DFT results

| compound | space group | case | method | mean transverse strain [%] |
|---|---|---|---|---|
| Sr2Mn2OTe2F2 | I4/mmm | -1% uniaxial strain along [110] | HSE06 | 0.331 |
| magnesium carbodiimide (MgCN2) | P6_3/mmc | ε_[1-100] = -2.4%, uniaxial | HSE06 | 0.471 |
| LiLuC2O6 | R-3 | ε_[0001] = +1.6%, uniaxial | r2SCAN | -0.235 |
| ordered Ba0.5Ca0.5As | P-6m2 | ε_[1-100] = +1%, uniaxial | HSE06 | -0.263 |
| IrAg2CuAl4 | P3m1 | ε_[11-20] = -1.6%, uniaxial | r2SCAN | 0.596 |
| In2Al5P3As4 | R3m | -3% uniaxial strain along [0001] | r2SCAN | 0.663 |
| 3R-MoS2 | R3m | -1% uniaxial strain along [1-100] | HSE06+D3 | 0.226 |
| Sr2Mg2SiGe | P4mm | -2.25% uniaxial strain along [110] | r2SCAN | 0.510 |
| Sn3S2Se4 | P3m1 | +0.5% uniaxial strain along [0001] | r²SCAN+D3(BJ) | -0.038 |
| ordered In0.2Ga0.8P | R3m | ε_[0001] = +1%, uniaxial | r2SCAN | -0.187 |
| Mg3Cd3Se5Te | P3m1 | ε_[0001] = -1.6%, uniaxial | HSE06 | 0.487 |
| Al6P5As | P-4m2 | +0.8% uniaxial strain along [001] | r2SCAN | -0.257 |
| Mg2ZrN2 | P-3m1 | ε_[0001] = -2%, uniaxial | r2SCAN | 0.166 |
| Pd4Se | P-42_1c | ε_[001] = +3.6%, uniaxial | r2SCAN | -1.433 |
| InGa3PAs3 | R3m | ε_[1-100] = +3%, uniaxial | r2SCAN | -0.649 |
| AgInGeSe4 | I-4 | ε_[001] = +1%, uniaxial | HSE06 | -0.363 |
| MgZr2Rh | P4mm | ε_[110] = +0.5%, uniaxial | r2SCAN | -0.168 |
| BeZnTe2 | P-4m2 | ε_[110] = +0.8%, uniaxial | r2SCAN | -0.240 |
| SrCuSeF | P4/nmm | ε_[110] = +1%, uniaxial | HSE06 | -0.351 |
| RhAg4 | I4/m | ε_[001] = -1.2%, uniaxial | r2SCAN | 0.517 |
| beryllium selenide (BeSe) | P4_2/mnm | ε_[001] = +2%, uniaxial | r2SCAN | -0.521 |
| Y6WO12 | R-3 | ε_[0001] = +2.4%, uniaxial | HSE06 | -0.619 |
| SrCu2O2 | I4_1/amd | ε_[001] = -1%, uniaxial | r2SCAN | 0.517 |
| SnSi5 | I-4m2 | ε_[001] = +1.5%, uniaxial | r2SCAN | -0.398 |